Simulation summary

With PBEsol on rescaled r2SCAN geometries, we obtain for a free-standing 0.81 nm thick (110) film of NiAl (space group Pm-3m) (4 atomic layers, 300 K, current along [001]) (remark: not checked against measurements) a ballistic conductance per width of 10.8 G₀/nm, a ballistic conductance per cross-sectional area of 1.03 ×10¹⁵ S/m², a ratio to the bulk's ballistic conductance per area of 1.04 and a ratio to the bulk's conductivity (at the same constant relaxation time) of 0.822.
Calculations on the reaction Mg-O + H2O → Mg-OH + H-O of one molecule with one Mg-O bond in vitreous CaMgSi2O6 (at one 2.02 Å bond picked for a low transition state and for a low product, with the attacked Mg bonded to 5 O, and the leaving O to 1 Si, 1 Mg and 1 Ca at angles of 88° and 118° to the bond) with r2SCAN+rVV10 (remark: a learned potential made the glass; other bonds change too; includes a lasting rearrangement of the glass) yield a zero-point correction to the energy of the molecule beside the bond before it reacts (relative to the free gas and the empty glass) of 0.08 eV.
With r2SCAN, we obtain for an In atom (bonded to 6 O; to 5 O without the defect; 3.91 Å from the defect) at interstitial H (charge -1; as H on metal; nearest metals In at 1.8 Å, In at 2.0 Å, In at 2.4 Å, In at 3.2 Å and In at 3.6 Å) in amorphous In-Ga-Zn oxide (In:Ga:Zn = 4:1:1) (remark: such values missed their lab check, which had only other elements; a learned potential made the glass; the structure isn't a minimum in HSE06; usually not the lowest form at this charge; includes a lasting rearrangement of the glass) a quadrupole coupling C_Q of ¹¹⁵In of -206 MHz and a field-gradient asymmetry η of 0.46.
With r2SCAN+rVV10, we obtain for a free-standing ZrO2 slab (parent phase: tetragonal P42/nmc, orientation: (100), cation layers: 5) (orientation given in the axes of a 3.6 × 3.6 × 5.2 Å cell, both faces clean) (remark: the same calculation in HSE06 missed its lab check; the k-mesh can miss a band edge) an ionisation energy (from the bulk band edge, mean of both faces) of 6.06 eV.
With ωB97X-D3(BJ), we obtain for the gas-phase reaction MoO2Br2 + cyclo[NHSiH2NHSiH2] → MoO2(NHSiH2NHSiH2Br)Br (second reactant: a molecular model of a silazane ring of two Si; surface modeled: silicon nitride) (remark: a structure keeps a stray imaginary mode) an activation entropy at 298 K and 1 bar (from separated reactants, singlet path) of -190.2 J/(mol K) and a zero-point contribution to the activation enthalpy (from separated reactants, singlet path) of 8.6 kJ/mol.
Calculations on HF on Mo(321) with rev-vdW-DF2 yield a zero-point energy change on adsorption of 0.01 eV, a net Bader charge on the adsorbate of -0.16 e, a work function change on adsorption (one adsorbate per 1.11 nm²) of 0.09 eV and a highest harmonic wavenumber of the adsorbate of 2805 cm-1.
Calculations on a shorted capacitor of polar (Pca21) ZrO2 (111) between V-ended VN(111) electrodes (6 cation planes thick, rock-salt VN strained to fit the film, abrupt single-domain model, polarization counted from cubic fluorite, planes counted from the interface that the polarization points away from) with r2SCAN+rVV10 (remark: not checked against measurements; the electrode is strained by up to 6.5%; an electrode reconstructed; the film became distorted at an interface) yield a mean cation Bader charge in cation plane 1 of 2.37 e, a mean cation Bader charge in cation plane 2 of 2.67 e, a mean cation Bader charge in cation plane 3 of 2.68 e, a mean cation Bader charge in cation plane 4 of 2.68 e, a mean cation Bader charge in cation plane 5 of 2.68 e and a mean cation Bader charge in cation plane 6 of 2.29 e.
Calculations on V_O near the interfaces of SiO2 on polar-terminated GaN (1.8 Å into the amorphous SiO2 from interface 2, the N face, (000-1), of GaN against SiO2, at a site bonded to 1 Ga + 1 Si) with HSE06 (remark: one site in one model; the defect moves or rebonds away from this site; this method missed its lab check) yield an isotropic Ga-69 hyperfine coupling of the atom with the most spin (charge state +1) of 3597.3 MHz.